First-principles data

[r²SCAN+rVV10//rev-vdW-DF2] CH3C(CH3)N* → CH3C(CH2)N* + H* on Mo(110) (remark: not checked against measurements): ΔE_rxn (species adsorbed separately) = -0.76 eV